First-principles data

We ran HSE06+D3 on orthorhombic KMg$_2$BiTe in Pnma, no. 62 and found that its calculated band gap with SOC is 1.23 eV and its ΔE vs. competing phases is 29 meV per atom.